DFT results

formula & symmetry & case & theory & remark & result \\
\hline
two-Al-backed O dangling-bond trap near the amorphous Al2O3/single-layer MoS2 interface & - & 1.8 Å into the a-Al2O3 from interface 1 & HSE06+D3(BJ) & one site in one model; shallow levels aren't counted & charge state of lowest formation energy for E_F at the MoS2 monolayer VBM 0.00 e; lowest-energy charge state when the Fermi level is at the conduction band edge of the MoS2 monolayer -1 e \\
aqueous conversion of [MoO2(H2PO4)(OH)(H2O)2] (distorted octahedral, singlet, ligand bound by 1 phosphoryl O, protonated at phosphoryl O ×2) to [MoO2(H2PO4)(OH)(H2O)] (octahedral, singlet, ligand bound by 2 phosphoryl O, protonated at phosphoryl O ×2) & - & balanced by liquid water; ligand, in any protonation state: phosphate & ωB97M-V/SMD//B3LYP-D4 with no outer waters & not checked against measurements & standard Gibbs energy change at 25 °C 2.3 kJ mol⁻¹ \\
SiMe3(OMe) adsorbed on α-quartz SiO2(0001) with 9.7 geminal silanols per nm² & - & molecular adsorption, coverage 0.70 nm⁻² & ωB97M-V//r2SCAN+rVV10 & the same calculation in r2SCAN+rVV10 missed its lab check & adsorption energy, defined as E(adsorbate/surface) − E(surface) − E(free adsorbate) -0.65 eV \\
O2 adsorbed on Ni/Si-terminated NiSi(111) & - & - & optB88-vdW//rev-vdW-DF2 & the same calculation in rev-vdW-DF2 missed its lab check on binding energies & adsorption free energy in the harmonic approximation at 200 °C and 10 Pa -2.05 eV; adsorption free energy in the harmonic approximation at 300 °C and 10 Pa -1.80 eV; adsorption free energy in the harmonic approximation at 400 °C and 10 Pa -1.56 eV \\
initially bare (10-10) surface of wurtzite ZnO, with 4.5 nm⁻² O each replaced by 2 Br & - & A = 1.34 nm² per surface cell & r2SCAN+rVV10 & a rebuilt layer, which a real surface needn't reach & shift of the vacuum level from the unmodified surface, relative to the potential deep in the slab 0.65 eV \\
anatase TiO2 with 2 Y for Ti and 1 W for Ti in 8 formula units & - & lowest arrangement found, stress-free, space group P1, the ideal anatase cell's axes a ≤ b, single domain at 0 K and fixed strain & PBEsol & the same calculation in r2SCAN+rVV10 missed its lab check; the anatase cell is partly reconstructed; seems to include a switch that may be irreversible; the cell is polar, so this may be a frozen ferroelectric's response & secant permittivity along b between ±1 MV/cm 95.5; electric-field-induced polarisation at 1 MV/cm along the stiffer of +b and −b 3.05 μC/cm2; charged energy density for a b-axis field of 1 MV/cm with the dielectrically stiffer polarity 1.47 J/cm³; P_ind along b at 1 MV/cm (softer field polarity) 13.68 μC/cm2; volumetric capacitive energy density at 1 MV cm⁻¹ along b, for the field sign giving the larger induced polarization 2.50 J/cm³ \\
the aqueous cleavage of the Si-O bond of Si(OH)3-OSi(OH)3 (a cluster model of SiO2) by H2PO4⁻ & - & 3 further explicit waters, etchant at 1 mol/L, associative path & ωB97M-V/SMD//B3LYP-D4 & this method missed its lab check & Gibbs free energy of association of the separated reactants into the reactant complex at 25 °C -10.4 kJ mol⁻¹; free energy of the Si–O bond-forming transition state TS1 relative to the isolated reactants at 25 °C 41.0 kJ mol⁻¹; free energy ΔG of the reaction intermediate referenced to infinitely separated reactants (adduct, 25 °C) 31.9 kJ mol⁻¹; G(TS2) − G(separated reactants) for Si–O bond breaking with H transfer at 25 °C 55.5 kJ mol⁻¹; Gibbs free energy change from the separated reactants to the product complex at 25 °C -2.1 kJ mol⁻¹ \\
bare Ge(100), with buckled dimers (p(2×2)) & - & C atom (in C2H5Zn; bonded to 3 H and C) of reacted ZnEt2 (split into C2H5Zn (on Ge) and C2H5 (on Ge)), coverage 0.78 per nm² & r2SCAN ΔSCF on r2SCAN+rVV10 geometries & its lab check passed, but had no case like this; other products may be lower & C 1s core-electron binding energy (CEBE) from the adsorbate-free substrate's vacuum level on a scale anchored to one measured line 289.08 eV \\
reaction TaCp(CO)4(g) + 5/2 SiH2Cl2(g) → TaSi2(s) + 1/2 SiCl2(g) + 5/2 C2H2(g) + 4 CO(g) + 1/2 H2(g) + 4 HCl(g) & - & - & optB88-vdW//rev-vdW-DF2 & this method missed its lab check, putting depositions too far uphill & reaction energy (electronic) 11.70 eV; ΔG at 200 °C with each gas at 1 bar 5.69 eV; ΔG at 300 °C with each gas at 1 bar 4.55 eV; ΔG at 400 °C with each gas at 1 bar 3.42 eV \\
gaseous AsH(vinyl)⁻ & - & singlet, anion of: hydrido(vinyl)arsenic & ωB97X-D3(BJ) & - & Hirshfeld charge on As -0.50 e; Hirshfeld charge on the terminal H atom bonded to the central As -0.08 e; sum of Hirshfeld atomic charges over the vinyl group -0.42 e \\
CH2OH adsorbed on Al-terminated RuAl(100) & - & - & rev-vdW-DF2 & - & shortest adsorbate-to-substrate C–Al bond distance 2.06 Å; shortest adsorbate-to-substrate O–Al bond distance 1.97 Å; d(C–H) in the adsorbate 1.10 Å; d(C–O) in the adsorbate 1.52 Å; d(O–H) in the adsorbate 0.97 Å \\
Ru (20-21) & #194 & vicinal, unreconstructed, terrace plane: (10-11), terrace termination: short d_12, edge termination: 2nd lowest PBEsol energy, min. CN: 6 (Ru) & r2SCAN+rVV10 on rescaled PBEsol geometries & not checked against measurements; run without spin, though a magnetic state lies lower & surface energy σ 3.97 J m⁻² \\